C (Fd-3m), intrinsic stacking fault on (111), with 10×10²⁰ free electrons per cm³ | DFT-r2SCAN (remark: not checked against measurements) | planar fault energy: 342 mJ/m²
gaseous BiMe2, name: dimethylbismuth | B2GP-PLYP-D3(BJ)//ωB97X-D3(BJ) | adiabatic ionization energy: 7.14 eV
reaction [Cr(HO$_2$)$_2$(H$_2$O)$_4$]⁺ + HO$_2$⁻ ⇌ [Cr(HO$_2$)$_3$(H$_2$O)$_3$] + H$_2$O in water, ligand, in any protonation state: peroxide | PBE0-D3(BJ)/SMD//B3LYP-D4 with no outer waters (remark: the same calculation in ωB97M-V/SMD missed its lab check; the method's mean absolute error on like measurements is 8.8 log units) | log K for binding at 25 °C: 15.1
4H-silicon carbide, B$_{C}$ defect, 4H polytype, charge +1, spin 1, on the quasi-cubic site of C, about Cs symmetry, nucleus: Si with 4 C at 1.88 to 1.90 Å, 4.77 Å from the atom with the most spin, mean of 2 alike | r²SCAN on HSE06 geometries (remark: the ground state is unsure) | local spin population from Voronoi analysis: 0.011 electrons
gallium zinc oxide (amorphous, 2 Ga per 1 Zn), Zn atom (neighbours O at 1.97, 2.09, 2.12, 2.16 and 2.21 Å; nearest metal Zn at 2.82 Å; 2.71 Å from the defect) at an O vacancy holding two H (charge +1; as two H on metals; the missing O was bonded to 2 Ga and 2 Zn; nearest metals Ga at 2.2 Å, Zn at 2.4 Å, Ga at 2.4 Å, Zn at 2.6 Å and Ga at 3.6 Å) | DFT-r2SCAN (remark: a learned potential made the glass; the isotropic part lacks core polarization; this form is never the stable one in HSE06) | ⁶⁷Zn Fermi contact coupling constant: -8.5 MHz | principal value of A(⁶⁷Zn) with the smallest magnitude: -8.2 MHz | ⁶⁷Zn HFC tensor principal value of intermediate magnitude: -8.5 MHz | ⁶⁷Zn hyperfine coupling A$_{zz}$ (largest-magnitude principal value): -8.7 MHz
gaseous IrI2, name: iridium diiodide | ωB97M-V//ωB97X-D3(BJ) | ground state multiplicity M: 4
cubic YAl$_2$ (Fd$\bar{3}$m), antisite disorder, long-range order parameter S = 0.01, with 1 fully ordered and 0 fully disordered | DFT-PBEsol (remark: the lattice partly rebuilt itself on relaxing; a cell changed shape, which a film might not allow) | ρ$_{calc}$: 3.71 g/cm³ | relative volume difference from the pristine crystal with the same number of sites (uncertain by 0.5 percentage points or more): 7.4 %
conversion of SiH$_2$N(C(CH$_3$)(NCH(CH$_3$)$_2$))(CH(CH$_3$)$_2$) adsorbed on Co(0001) into surface-bound SiHN(C(CH$_3$)(NCH(CH$_3$)$_2$))(CH(CH$_3$)$_2$) and one hydrogen adatom | rev-vdW-DF2 (remark: this method missed its lab check; the barrier may be far too high, as the path may not begin at the reactant's lowest pose) | E$_{TS}$ − E$_{IS}$, with the adsorbed reactant as initial state: 0.69 eV
cubic Ir (iridium) (Fm$\bar{3}$m), Br$_{Ir}$ defect | RPBE + defect scattering theory | residual resistivity increase per at.% of defects, dilute limit: 5.30 μΩ cm per at.%
InGaZnO$_4$ quenched into the amorphous state at 270 K ps⁻¹, O atom (bonded to 1 In and 3 Zn; 2.65 Å from the defect) at interstitial H (charge +1; as a hydroxyl; nearest metals Zn at 2.4 Å, Zn at 2.5 Å, Ga at 2.6 Å, In at 2.8 Å and Zn at 2.8 Å) | DFT-r2SCAN (remark: such values missed their lab check; a learned potential made the glass; includes a lasting rearrangement of the glass) | oxygen-17 quadrupolar coupling C_Q: -3.65 MHz | EFG asymmetry parameter η: 0.70
gaseous Ni(CO)2(NCMe), name: (acetonitrile)dicarbonylnickel | ωB97M-V//ωB97X-D3(BJ) | C 2p component of the MO hosting the attached electron after geometry relaxation of the anion: 36 % | N 2p component of the MO hosting the attached electron after geometry relaxation of the anion: 30 % | C 2s component of the MO hosting the attached electron after geometry relaxation of the anion: 10 % | H 1s component of the MO hosting the attached electron after geometry relaxation of the anion: 5 % | fraction of the excess-electron orbital not spanned by the occupied free-atom shells at the anion equilibrium geometry: 14 % | root-mean-square radius of the excess electron's orbital at the optimized anion geometry: 2.4 Å
clean NiAl(110), MoO2Cl2 adsorbed, at a gas pressure of 10 Pa, in a 0.92 nm² simulation cell | transition-state theory on optB88-vdW//r²SCAN+rVV10 (remark: not checked against measurements; a structure isn't fully relaxed) | log10 of the equilibrium fractional coverage by the intact molecule at 250 °C, ignoring reactions: 0.0
indium gallium oxide (amorphous, 3 In per 1 Ga), O atom (bonded to 2 In and 2 Ga; to 1 In and 2 Ga without the defect; 2.88 Å from the defect) at interstitial H (charge -1; as a hydroxyl; nearest metals In at 2.6 Å, Ga at 2.6 Å, In at 2.8 Å, In at 2.8 Å and In at 3.1 Å) | HSE06 on r²SCAN geometries (remark: such values missed their lab check; a learned potential made the glass; it may ionize in a larger cell; metals trap two of the electrons, and in HSE06 such forms are almost never as stable as charge +1; includes a lasting rearrangement of the glass) | oxygen-17 quadrupolar coupling C_Q: -1.95 MHz
clean 2×1-reconstructed Si(001) surface, band of the bend of SiH bonded to three Si (2 modes per cell) at the reacting site after the step PH3(g) → PH2* + H* (at the two atoms of one dimer (bare Si and bare Si)), cell area 2.4 nm² | r²SCAN+rVV10 (remark: not checked against measurements; this method's intensities are noisy on Si and Ge, and weak ones by twofold or more; the product may have lower forms) | integrated IR absorption intensity per cell, polarised along the surface normal: 0.1 km/mol
interstitial H near the interfaces of HfO$_2$ on an interfacial SiO$_2$ layer on Si(110), 1.7 Å into the amorphous SiO2 from interface 4, the lower (110) face of Si against SiO2, bonded to 1 O at charge +1, bonded to 2 Hf at charge -1 | HISS (remark: one site in one model; shallow levels aren't counted; its depth differs with its charge) | stable charge state at the Si VBM: 1 e | charge state of lowest formation energy at the Si conduction band minimum: -1 e
aqueous conversion of [Zn(NH3)5]²⁺ (trigonal bipyramidal, singlet) to [Zn(NH3)5(H2O)]²⁺ (octahedral, singlet), equation balanced using liquid H2O | ωB97M-V/SMD//B3LYP-D4 with no outer waters (remark: not checked against measurements) | standard-state Gibbs free energy change (25 °C): 8.4 kJ mol⁻¹